Calculated properties

Crystal & System & Theory & Remark & Harmonic free energy of adsorption at 10 Pa and 200 °C [eV] & Harmonic free energy of adsorption at 10 Pa and 300 °C [eV] & Harmonic free energy of adsorption at 10 Pa and 400 °C [eV] \\
\hline
Al(CH₃CH(CH₂)CH₃)Cl₂ adspecies on the (110) surface of Al/Rh-terminated RhAl & - & RPBE//rev-vdW-DF2 & the same calculation in rev-vdW-DF2 missed its lab check on binding energies & 0.74 & 1.03 & 1.31 \\
N₂ adsorbed on the Al/Sc-terminated Al₃Sc(111) surface & - & r²SCAN+rVV10//rev-vdW-DF2 & the same calculation in rev-vdW-DF2 missed its lab check on binding energies & 0.30 & 0.56 & 0.82 \\
CH₃NCH₂ on Ru/Si-terminated RuSi(110) (CsCl prototype) & - & rev-vdW-DF2 & this method missed its lab check on binding energies & 0.13 & 0.41 & 0.69 \\
HiPr-amd adsorbed on Ni/Si-terminated NiSi(111) & HiPr-amd: N,N'-diisopropylacetamidine & r²SCAN+rVV10//rev-vdW-DF2 & the same calculation in rev-vdW-DF2 missed its lab check on binding energies & -1.02 & -0.68 & -0.35 \\
MoOCl* on the Si-terminated hexagonal MoSi₂(10-11) surface & - & rev-vdW-DF2 & this method missed its lab check on binding energies & -3.92 & -3.62 & -3.31 \\
CH3C(CH2)CH3 adsorbed on Si-terminated tetragonal WSi2(112) & - & r²SCAN+rVV10//rev-vdW-DF2 & the same calculation in rev-vdW-DF2 missed its lab check on binding energies & -0.05 & 0.22 & 0.50 \\
Al(CH₃)I₂/θ-CuAl₂(001) (Al-terminated) & - & r²SCAN+rVV10//rev-vdW-DF2 & the same calculation in rev-vdW-DF2 missed its lab check on binding energies & -0.54 & -0.27 & 0.00 \\
TaCp(CO)4 adsorbed on Si-terminated TaSi2(10-12) & - & rev-vdW-DF2 & this method missed its lab check on binding energies; the surface itself rearranges & 0.37 & 0.69 & 1.01 \\
CH3NH2 adsorbed on Si-terminated MnP-type RhSi(011) (axes b < a < c) & - & r²SCAN+rVV10//rev-vdW-DF2 & the same calculation in rev-vdW-DF2 missed its lab check on binding energies & -0.35 & -0.11 & 0.14 \\
CH₃C(CH₂)CH₃/Mo(110) adsorption system & - & rev-vdW-DF2 & this method missed its lab check on binding energies & -0.33 & -0.06 & 0.21 \\
AlH₂(CH₂CHCH₂) adsorbed on the Al/Ir-terminated IrAl(110) surface & - & optB88-vdW//rev-vdW-DF2 & the same calculation in rev-vdW-DF2 missed its lab check on binding energies; a bond is so stretched that an adsorbate may be little more than its pieces & -2.24 & -1.98 & -1.72 \\
IrCl₃/Ir(111) adsorption system & - & rev-vdW-DF2 & this method missed its lab check on binding energies & -3.17 & -2.88 & -2.58 \\
BCl3 adsorbed on Cu(111) & - & optB88-vdW//rev-vdW-DF2 & the same calculation in rev-vdW-DF2 missed its lab check on binding energies & 0.78 & 1.01 & 1.24 \\
CH3OH adsorbed on Al/Ni-terminated NiAl(110) & - & r²SCAN+rVV10//rev-vdW-DF2 & the same calculation in rev-vdW-DF2 missed its lab check on binding energies & 0.35 & 0.58 & 0.80 \\
AlCpI2 adsorbed on Al-terminated Al3Ti(110) & - & optB88-vdW//rev-vdW-DF2 & the same calculation in rev-vdW-DF2 missed its lab check on binding energies; some starts fell apart, so it may be short-lived & -1.02 & -0.74 & -0.47 \\
CH3CH(CH3)CHC(CH3)CH3 adsorbed on Ru(10-15) & - & optB88-vdW//rev-vdW-DF2 & the same calculation in rev-vdW-DF2 missed its lab check on binding energies & -0.52 & -0.22 & 0.08 \\